Simulation summary

Ga2SiS (I-42d) was studied in r²SCAN, where its bulk modulus equals 69 GPa.
rhombohedral Ca$_{3}$GeN$_{3}$ (R-3, no. 148) was studied in r²SCAN, where its bulk modulus equals 82 GPa.
Within r²SCAN, rhombohedral Li$_{5}$IrZn$_{2}$ (R-3m, no. 166) is found to have a bulk modulus of 41 GPa.
Within r²SCAN+rVV10, cubic Ag$_{3}$HfTe$_{4}$ (P-43m, no. 215) is found to have a bulk modulus of 19 GPa.
tetragonal Sc$_{4}$NiAu$_{3}$ (P4/mmm, no. 123) was studied in r²SCAN, where its bulk modulus equals 116 GPa.
Na2Cd(SO4)2·2H2O (P21/c) was studied in r²SCAN+rVV10, where its bulk modulus equals 49 GPa.
Within r²SCAN, orthorhombic Y$_{2}$GeP (Cmcm, no. 63) is found to have a bulk modulus of 86 GPa.
TaRuSb (F-43m) was studied in r²SCAN+rVV10, where its bulk modulus equals 197 GPa.
Within r²SCAN, cubic Hf$_{3}$WN$_{4}$ (Pm-3m, no. 221) is found to have a bulk modulus of 294 GPa.
Within r²SCAN, rhombohedral Sr$_{2}$Au$_{6}$Ga$_{3}$ (R-3c, no. 167) is found to have a bulk modulus of 89 GPa.
Within r²SCAN, glauberite Na$_{2}$Ca(SO$_{4}$)$_{2}$ is found to have a bulk modulus of 49 GPa.
Within r²SCAN+rVV10, trigonal Li$_{2}$CaO$_{2}$ (P-3m1, no. 164) is found to have a bulk modulus of 101 GPa.